DFT results

1. Na₂CuF₄ (space group P2₁/c): PBE+D3 magnetic moment 0.14 μB per atom